Simulation summary

crystal & symmetry & case & method & remark & defect formation enthalpy with the Fermi energy at midgap [eV] \\
\hline
BaSc$_2$Si$_3$O$_{10}$ & #11 & Mg at the Sc position (Mg$_\text{Sc}$), defect formation energy minimized over growth conditions & r2SCAN with HSE06 band edges & - & -0.29 \\
BaTiF$_6$ (barium fluorotitanate) & #166 & Y at the Ba position (Y$_\text{Ba}$), defect formation energy minimized over growth conditions & r2SCAN with HSE06 band edges & further charges may be stable & -0.48 \\
SiSe$_2$ (silicon(IV) selenide) & #140 & Mn at the Si position (Mn$_\text{Si}$), defect formation energy minimized over growth conditions & r2SCAN+rVV10 with HSE06 band edges & further charges may be stable & 1.22 \\
Lu2Mo3O12 & Pbcn & Nb on Mo's site, site 8d at 0.14 0.39 0.38, in the growth that favours it most & r2SCAN with HSE06 band edges & - & 1.86 \\
Ag2In2Te3S & C2 & Mn on In's site, in the growth that favours it most & r2SCAN+rVV10 with HSE06 band edges & - & 0.84 \\
NdCuS$_2$ & #14 & Mn at the Cu position (Mn$_\text{Cu}$), defect formation energy minimized over growth conditions & r2SCAN with HSE06 band edges & - & 0.73 \\
RbNbO$_3$ (rubidium niobate) & #99 & F at the O position (F$_\text{O}$), 2c site (0.5, 0, 0.6), most favorable growth conditions for this defect & r2SCAN with HSE06 band edges & further charges may be stable & -0.42 \\
La$_4$Si$_2$O$_7$Se$_3$ & #141 & Gd at the La position (Gd$_\text{La}$), Wyckoff site 16g, x = 0.17, y = 0.42, z = 0.88, growth conditions minimizing the defect's E$_{form}$ & r2SCAN with HSE06 band edges & - & 0.13 \\
Cs$_3$ZnH$_5$ & #140 & Mn at the Zn position (Mn$_\text{Zn}$), μ$_i$ fixed by the host's decomposition phases & r2SCAN with HSE06 band edges & - & 0.34 \\
β-Ca$_3$Al$_2$N$_4$ & - & Mn at the Al position (Mn$_\text{Al}$), defect formation energy minimized over growth conditions & r2SCAN with HSE06 band edges & - & 1.10 \\
Li3AlN2 & Ia-3 & O on N's site, site 8a at 0 0 0, in the growth that favours it most & r2SCAN with HSE06 band edges & further charges may be stable & 0.23 \\
spinel tritin tetranitride & - & Nb at the Sn position (Nb$_\text{Sn}$), lattice site 8a (0.12 0.12 0.12), host decomposition products as atomic reservoirs & r2SCAN with HSE06 band edges & further charges may be stable & -0.73 \\
La6WO12 & R-3 & La on W's site, in the growth that favours it most & r2SCAN with HSE06 band edges & further charges may be stable & -0.08 \\
KLi$_2$AsSe$_4$ & #121 & Mn at the Li position (Mn$_\text{Li}$), defect formation energy minimized over growth conditions & r2SCAN+rVV10 with HSE06 band edges & further charges may be stable & 0.55 \\
Ca$_2$MgWO$_6$ (calcium magnesium tungstate) & #14 & Mg antisite on the W site (Mg$_\text{W}$), defect formation energy minimized over growth conditions & r2SCAN with HSE06 band edges & further charges may be stable & 5.01 \\
ordered Ba$_{0.8}$Sr$_{0.2}$O & #87 & Cl at the O position (Cl$_\text{O}$), Wyckoff site 2b, x = 0, y = 0, z = 0.5, growth conditions minimizing the defect formation energy & r2SCAN with HSE06 band edges & further charges may be stable & -0.61 \\